compound; symmetry; theory; result
H14SiC4N2F6; P-1; r2SCAN+rVV10; "effective electron mass at 19° to the ab-plane normal 0.99 m_e; electron effective mass m* along a direction tilted 23° from the reciprocal axis a* 1.7 m_e; conduction-band effective mass at 8° to the b direction 3.5 m_e"
Na₃NbO₄; P2/c; r²SCAN; "m_e* at 2° from c 3.2 m_e; electron effective mass m* along a direction tilted 2° from the reciprocal axis a* 5.2 m_e; m_e* along b 7.6 m_e"
FrRbH₂Cl₄; I422; r2SCAN+rVV10; "ab-plane effective electron mass 0.43 m_e; effective electron mass in the c direction 0.40 m_e"
HoCrO₄Br; C2/m; r²SCAN; "m_e* at 19° from c 2.9 m_e; electron effective mass m* along a direction tilted 19° from the reciprocal axis a* 6.2 m_e; m_e* along b 9.5 m_e"
Fr₂VCl₅; P4/mmm; r2SCAN+U+rVV10; "ab-plane effective electron mass 26 m_e; effective electron mass in the c direction 32 m_e"
C₁₁H₁₆O₂; P2₁; r2SCAN+rVV10; "m_e* along b 5.7 m_e; electron effective mass along [100] 7.8 m_e"
3R-AgCoO₂; -; r2SCAN+U; "ab-plane effective electron mass 0.72 m_e; effective electron mass in the c direction 0.64 m_e"
BaLaInO₄; P2₁/c; r²SCAN; "effective electron mass at 4° to the ab-plane normal 0.35 m_e; m_e* along b 0.43 m_e; electron effective mass m_e* at 4° from a 0.48 m_e"